With SevenNet-l3i5 (machine-learned potential), we obtain for an Ag-on-Zn substitution (Ag_Zn) (site 5 of 5) in ordered Mg0.375Zn0.625O [P3m1] (1 out of 15) a substitution energy of 3.6 eV.

Calculations on an Ag-on-Pt substitution (Ag_Pt) in PtCuAl4 [I422] (1 out of 4) with GGA-PBEsol yield a substitution energy of 2.3 eV.